MgZn2Cl6 (space group P-31m), (10-11) surface by r2SCAN+rVV10 -> surface formation energy 0.3 J m⁻²
(011)-oriented orthorhombic Co3B surface (space group Pnma) by r2SCAN -> surface formation energy 2.7 J m⁻²
(110)-oriented monoclinic CuHg8Cd7O16 surface (space group C2/m) by r2SCAN -> surface formation energy 0.9 J m⁻²
Pd4HgSb12 (space group Im-3), (301) surface by r2SCAN+rVV10 -> surface formation energy 0.8 J m⁻²
PbTi2O6 (space group C2/m), (110) surface by r2SCAN -> surface formation energy 0.9 J m⁻²
Ba3Fe2TiO8 (space group P4/mmm), (102) surface by r2SCAN+U -> surface formation energy 0.9 J m⁻²
Hf2ReIr (space group Fm-3m), (331) surface by r2SCAN -> surface formation energy 2.9 J m⁻²
L11 NiCu (space group R-3m), (02-21) surface by r2SCAN -> surface formation energy 2.1 J m⁻²
(121)-oriented orthorhombic K2ZnO2 surface (space group Ibam) by r2SCAN+rVV10 -> surface formation energy 0.6 J m⁻²
(103)-oriented tetragonal LiCuGa2S4 surface (space group I-42m) by r2SCAN -> surface formation energy 0.6 J m⁻²
NaBiCd4O4(BO3)2 (space group Pnma), (110) surface by r2SCAN -> surface formation energy 0.8 J m⁻²
Sr3YbO4 (space group Pm-3m), (310) surface by r2SCAN (remark: perhaps lowered by a distortion) -> surface formation energy 0.8 J m⁻²
(210)-oriented cubic LiPt2Zn surface (space group Fm-3m) by r2SCAN -> surface formation energy 1.7 J m⁻²
(11-20)-oriented rhombohedral Ni3Ga3Ge2 surface (space group R3m), ISPIN = 1 by r2SCAN -> surface formation energy 1.2 J m⁻²
Zr2W3Si (space group P63/mmc), (10-12) surface by r2SCAN -> surface formation energy 2.7 J m⁻²
(10-11)-oriented rhombohedral LiBeVO4 surface (space group R3) by r2SCAN -> surface formation energy 0.8 J m⁻²
ScTiFe4Ge2 (space group P4/mmm), (112) surface by r2SCAN (remark: perhaps lowered by a distortion) -> surface formation energy 1.1 J m⁻²
(131)-oriented monoclinic Cu2ThTi2O7 surface (space group C2/m) by r2SCAN -> surface formation energy 0.9 J m⁻²
(10-1)-oriented monoclinic Fe8Ga surface (space group C2/m) by r2SCAN -> surface formation energy 2.4 J m⁻²
(10-10)-oriented hexagonal LaSb surface (space group P63/mmc) by r2SCAN+rVV10 -> surface formation energy 0.6 J m⁻²
(100)-oriented orthorhombic Ag2GeTeS2 surface (space group Imm2) by r2SCAN+rVV10 -> surface formation energy 0.4 J m⁻²
(100)-oriented monoclinic BaSi2O5 surface (space group P21/c) by r2SCAN -> surface formation energy 0.8 J m⁻²
(0001)-oriented rhombohedral Na5Bi6Te12 surface (space group R-3m) by r2SCAN+rVV10 -> surface formation energy 0.2 J m⁻²
(101)-oriented tetragonal Ta3WNi2N surface (space group I41/amd), ISPIN = 1 by r2SCAN -> surface formation energy 2.9 J m⁻²